According to r2SCAN+rVV10+SOC, Mo4S2Se3Te3 in P3m1 has a calculated band gap of 0.0 eV. At the r²SCAN level, monoclinic yttrium aluminum nitride (YAl4N5) in C2/m (remark: without LO-TO splitting) shows a top optical phonon of 812 cm⁻¹.